First-principles data

We ran r²SCAN with HSE06 band edges on interstitial V in Sr2VN3 (C2/c) (in the growth that favours it most) and found that its E_form at the VBM (q = +2) is 0.14 eV.

When Ti5PdPt4 (P4/mmm) is calculated with r2SCAN, the Vzz at the Pd nucleus is -0.20 ×10²¹ V/m², the abs(CQ) for Pd is 3.25 MHz and the highest ν_NQR(Pd) is 0.976 MHz.

We ran r²SCAN with HSE06 band edges on Gd on Hf's site in HfO2 (Pca21) (in the growth that favours it most) and found that its E_form at the VBM (q = +1) is 1.71 eV, its E_form at the VBM (q = 0) is 1.97 eV and its E_form at the VBM (q = -1) is 2.82 eV.

When Hg2SnSiP4 (I-4) is calculated with r2SCAN, the effective mass of the hole polaron is 0.42 m_0.

We ran HSE06 with spin–orbit coupling on holes in CuZn2InSe4 (I-42m) and found that its Seebeck coefficient S at T = 300 K and doping concentration 1e+18 cm⁻³ is 492 μV/K, its Seebeck coefficient S at T = 300 K and doping concentration 1e+19 cm⁻³ is 303 μV/K, its Seebeck coefficient S at T = 300 K and doping concentration 1e+20 cm⁻³ is 142 μV/K and its Seebeck coefficient S at T = 300 K and doping concentration 1e+21 cm⁻³ is 55 μV/K.

We ran r2SCAN on Ni3In2S2 (R-3m) and found that its first (lowest) plasmon energy is 15.59 eV and its width of the hyperbolic region is 0.00 eV.

When a Gd dopant on a Bi site (Gd_Bi) in BiScO4 (Cmmm) (in equilibrium with the host's decomposition products) is calculated with r²SCAN with HSE06 band edges, the E_form at the VBM (q = -1) is 4.30 eV and the E_form at the VBM (q = -2) is 5.08 eV.

When the TaGe2/InGaAs2(110) contact is calculated with r²SCAN with HSE06 band edges (remark: this method failed a lab check: a barrier's change between two contacts on one III–V crystal; this method failed a lab check: a barrier's change between two nitrides or other such compounds on Si or Ge), the n-type SBH is -0.04 eV and the p-type SBH is 0.56 eV.

When the 193Ir Mössbauer spectrum of LaIrSb (Pnma) is calculated with r2SCAN, the quadrupolar splitting for Ir is 1.65 mm/s, the Vzz at the Ir nucleus is 10.1 ×10²¹ V/m² and the EFG asymmetry parameter η at the Ir site is 0.62.

When Na2NpSnSe4 (P2/m) is calculated with r²SCAN+rVV10, the formation energy relative to the convex hull is 21 meV atom⁻¹.

When a neutral Y vacancy in YMg4Cu (Cmmm) (site 4g at 0.3 0 0, Y-rich) is calculated with r2SCAN (remark: ends as Mg on Y's site, 4.1 Å from a vacancy of Mg), the formation enthalpy is 1.70 eV.

When MgFe3Pd12 (P4/mmm) is calculated with r²SCAN with spin–orbit coupling, the magneto-crystalline anisotropy energy density K_MCA is -0.19 MJ/m³ and the MAE is -0.094 meV per magnetic atom.

We ran r2SCAN on ScP5 (P21/m) and found that its formation energy relative to the convex hull is 44 meV atom⁻¹.

We ran r²SCAN+U shifted to the HSE06 gap on Li2FeBr4 (Cmmm) and found that its long-wavelength refractive index is 1.89, its high-frequency dielectric constant is 3.56, its refractive index n (λ = 589 nm) is 1.93, its Δn(λ → ∞) is 0.034, its optical birefringence at 589 nm is 0.041 and its Abbe number is 28.

When TiNi4Pt3 (I4/mmm) is calculated with r2SCAN, the Weiss temperature θW is -23 K.

We ran r2SCAN on Ba3Sr (Cmcm) and found that its density of states at the Fermi level is 0.89 per eV per atom.